Calculated properties

1. silanol-terminated SiO₂(101) in the α-cristobalite structure, αOH = 4.9 OH/nm² (single silanols only), reaction O-Hf(C5H5)(NMe2)2* + H → O-Hf(C5H5)(NMe2)(NMeCH2)* + H2 (hydrogen abstraction by a radical; following O-H* + HfCp(NMe2)3 → O-Hf(C5H5)(NMe2)2* + HNMe2; the grafted Hf is bonded to one O of the surface), cell cross-section 1.63 nm² parallel to the surface: r2SCAN+rVV10 (remark: not checked against measurements) activation barrier (from the adsorbed state) 0.00 eV, transition-state energy (relative to the separated reactants) -0.07 eV, reverse barrier (from the adsorbed products) 0.67 eV, overall barrier (largest rise from any state to a later one, desorption included) 0.05 eV
2. otherwise H-saturated Si(001)(2×1) containing rebonded SB steps, reaction GeCl4(g) → GeCl3* + Cl* (dissociative adsorption) at two neighbouring rebonded atoms at a step's foot (bare Si and bare Si), cell cross-section 4.73 nm² parallel to the surface: r2SCAN+rVV10 (remark: this method missed its lab check on barriers; a lower path may exist) activation barrier (from the adsorbed state) 0.12 eV, transition-state energy (relative to the separated reactants) -0.30 eV, reverse barrier 3.08 eV, overall barrier (largest rise from any state to a later one) 0.12 eV